Computed values

| formula | functional | remark | relative stability of substitutional O (energy above the lowest-energy O state there) [eV] | energy difference between interstitial O and the most stable state of O there [eV] |
|---|---|---|---|---|
| grain boundary diffusion of O along the Σ5 (310)[001] symmetric tilt grain boundary in fcc Au | r2SCAN meta-GGA | this method missed its lab check | 0.13 | 0.00 |